Computed values

compound & system & method & remark & BE(C 1s) relative to E$_{vac}$ of the surface prior to adsorption (single-line experimental calibration) [eV] \\
\hline
amorphous SiO2 with 4.1 F per nm² & C atom (bonded to 2 H, N and C; one of 4 alike) of intact adsorbed Hf(NEtMe)4, coverage 0.69 per nm² & PBEsol ΔSCF on r²SCAN+rVV10 geometries & its lab check passed, but had no case like this; one small patch, and a learned potential made the glass; the surface is metastable, as it has a lower form & 291.30 \\
amorphous HfO$_{2}$ with 6.7 F atoms/nm² & C atom (bonded to O and Mo; one of 6 alike) of intact adsorbed Mo(CO)6, 0.84 nm⁻² coverage & r²SCAN ΔSCF on r²SCAN+rVV10 geometries & its lab check passed, but had no case like this; one small patch, and a learned potential made the glass; the surface is metastable, as it has a lower form & 293.38 \\